Calculated properties

r2SCAN predicts that YRh4B in P6/mmm has a main component Vzz of the EFG tensor at B of -0.54 ×10²¹ V/m², a ηQ(B) of 0.00, a size of the B NMR quadrupolar coupling CQ of 0.532 MHz and a highest zero-field quadrupole resonance frequency of the B nuclei of 0.266 MHz. r2SCAN gives Al5Ga8Zn in I-4, tetragonal a calculated energy gap of 0.00 eV.